Computed values

Ga dangling bond (backed by two As and one O) with Si in place of the Ga near the interface of Al2O3 on cation-terminated In0.5Ga0.5As(001), in the In0.5Ga0.5As layer, 0.3 Å from its lower cation-terminated (001) boundary with Al2O3 (interface 2) by hybrid DFT (HSE06) (remark: one site in one model; this method missed its lab check) → isotropic hyperfine coupling constant A_iso of the 115In nucleus with the most spin density, charge state -1 6634.5 MHz
amorphous Ga-Zn oxide (Ga:Zn = 5:1), O atom (neighbours Ga at 1.86 Å (which has 4 O), Ga at 1.96 Å (4 O), Zn at 2.06 Å (5 O), Ga at 2.13 Å (6 O); 2.61 Å from the defect) at an O vacancy holding one H (charge +1; as H on metal; the missing O was bonded to 3 Ga; nearest metals Ga at 1.8 Å, Ga at 2.1 Å, Ga at 2.9 Å, Ga at 3.1 Å and Ga at 3.7 Å) by DFT (r2SCAN) (remark: such values missed their lab check; a learned potential made the glass; includes a lasting rearrangement of the glass) → C_Q(¹⁷O) 2.93 MHz, quadrupolar asymmetry 0.52